Computed values

Crystal & Space group & Case & Functional & Result \\
\hline
tetragonal Cs4PtNiH4 & No. 123 & - & MACE-MPA-0 (machine-learned potential) & incompressibility 12 GPa \\
CoNi4Si10 & I4/mmm & +1% biaxial strain in the (001) plane & GFN1-xTB (tight binding) & atomic volume 14.7 Å³/atom \\
HAlO2 & Pa-3 & +2.4% uniaxial strain along [001], other dimensions held & PBE & hole effective mass (harmonic mean over directions) 1.088 m_0 \\
TiCo2Be & Fm-3m & - & PBE & mean Fermi velocity ⟨vF⟩ 3.152 10⁵ m/s; modulus of rigidity (Hill average) 104.0 GPa; polycrystalline Young's modulus (Hill) 264.1 GPa; second-order elastic constant C11 323.1 GPa; second-order elastic constant C12 125.5 GPa; second-order elastic constant C44 107.6 GPa \\